Calculated properties

Formula, System, Theory, Remark, Result
clean Ru(0001), "surface Ru atom (bonded to 9 Ru, and to O and Al of the adsorbate; level with the adsorbate-free surface's top heavy atom) beside intact adsorbed AlMe2(OiPr), adsorbate coverage of 0.99 per nm²", RPBE ΔSCF on r2SCAN+rVV10 geometries, "its lab check passed, but had no case like this; at best metastable, as a reacted form is lower", Ru 3d5/2 core-electron binding energy (CEBE) from EF on a scale anchored to one measured line 279.85 eV; ruthenium 3d5/2 core-electron binding energy shift (ΔCEBE) from the same level in the substrate -0.15 eV
bare RuAl(110) surface, "surface Ru atom (bonded to 6 Al and 4 Ru, and to Ti and I of the adsorbate; 0.2 Å above the adsorbate-free surface's top heavy atom) beside intact adsorbed TiI4, adsorbate coverage of 1.00 per nm²", RPBE ΔSCF on r2SCAN+rVV10 geometries, "its lab check passed, but had no case like this; partly dissociated, with a bond stretched by over 18%; its calibration, in a metal, may not carry over; at best metastable, as a reacted form is lower", Ru 3d5/2 core-electron binding energy (CEBE) from EF on a scale anchored to one measured line 279.03 eV
clean Ir(111), "Ru atom (in C10H8Ru; bonded to 10 C, and to 2 Ir of the surface) of reacted RuCp2 (split into C10H8Ru (on Ir) and 2 × H (on Ir)), adsorbate coverage of 0.98 per nm²", PBEsol ΔSCF on r2SCAN+rVV10 geometries, "its lab check passed, but had no case like this; its calibration, in a metal, may not carry over; other products may be lower; less sure for a transition metal in a compound", Ru 3d5/2 core-electron binding energy (CEBE) from EF on a scale anchored to one measured line 280.64 eV
bare TiN(100) surface, "Ru atom (in C8H10O2Ru; bonded to 6 C, and to Ti of the surface) of the adsorbed product of the step Ru(dmbd)(CO)3 → Ru(dmbd)(CO)2* + CO* (dmbd = 2,3-dimethylbutadiene), adsorbate coverage of 0.86 per nm²", r2SCAN ΔSCF on r2SCAN+rVV10 geometries, "its lab check passed, but had no case like this; its calibration, in a metal, may not carry over; the product may have lower forms; less sure for a transition metal in a compound", Ru 3d5/2 core-electron binding energy (CEBE) from EF on a scale anchored to one measured line 280.58 eV